First-principles data

When Au-197 Moessbauer spectrometry of Au2 Rh1 Sn4 in #12 is calculated with r²SCAN, the nuclear quadrupole splitting of Au is -2.08 mm/s, the zz component of the Au electric-field-gradient tensor in its principal axis system is -19.5 ×10²¹ V/m² and the asymmetry parameter η of the Au EFG tensor is 0.15.